First-principles data

We ran r²SCAN+rVV10 on the band of the Si-O stretch of O bonded to C and Si (mixed with the symmetric Si-C stretch of CH3 bonded to Si; one mode per cell) at the reacting site after the step O-H* + SiMe3(OEt) → O-SiMe2(OEt)* + CH4 on hydroxylated α-cristobalite SiO2(101) (single silanols, 4.9 OH/nm²) (1.6 nm² supercell) (remark: not checked against measurements; the product may have lower forms) and found that its integrated IR absorption intensity per cell, polarised along the surface normal is 15 km/mol.
We ran GGA-PBEsol on the band of the antisymmetric Si-Cl stretch of Cl bonded to Si (2 modes per cell) at the reacting site after the step SiHCl3(g) → SiCl3* + H* (at the two atoms of one dimer (bare Si and bare Ge)) on clean Si(001)-2×1 (2.4 nm² cell) (remark: not checked against measurements; the product may have lower forms; rough, from few k-points) and found that its infrared band strength per cell, summed over the two in-plane axes is 250 km/mol.